Pd4SiGe3 (Pmm2) | HSE06 | calculated band gap: 0.00 eV
rhombohedral Bi₄Rh₄Se₃S (R3), under uniaxial strain of +1.6% in the [11-20] direction, other dimensions fixed | optB88-vdW | calculated band gap: 0.18 eV
TiIr2Zn (P4/mmm) | r²SCAN | calculated band gap: 0.00 eV
hexagonal YCo₃B₂ (yttrium cobalt boride) (P6/mmm), at p = 20 GPa | TM | calculated band gap: 0.00 eV; vs lab value: YCo3B2 (P6/mmm) at ambient pressure: band gap = 0 eV (a metal, no gap)
orthorhombic CsH₂I (Pmmn), (001) biaxial strain, ε = +2.4% | HSE06 | calculated band gap: 5.43 eV
trigonal Cd₂SeS (P3m1), 2/2 superlattice | r²SCAN | calculated band gap: 1.18 eV
cubic RbKO (rubidium potassium oxide) (F-43m) | HSE06 | calculated band gap: 2.82 eV
tetragonal CdZnO₂ (cadmium zinc oxide) (I4₁/amd), at the lattice parameters of MgZnO₂ | LDA | calculated band gap: 0.19 eV